Computed values

With DFT (LDA), we obtain for a substitutional Br impurity at the Te site (next to 2 Cu and 2 Zr) in Cu2Te3Zr (C2/m) (site fraction 1/12) (remark: doubtful: it includes the strain energy of another functional's geometry) a substitution energy of -0.43 eV.
Calculations on Ga substituting for Sn in Pb4SnSeTe4 (R-3m) (1 in 4) with DFT-HSE06 yield a substitution energy of 0.61 eV.